crystal & symmetry & system & functional & remark & net spin moment [Bohr magnetons per atom] \\
\hline
ruthenium copper bismuth oxide RuCuBi$_2$O$_6$ & R3 & at 6 GPa & HSE & not the ground state & 0.30 \\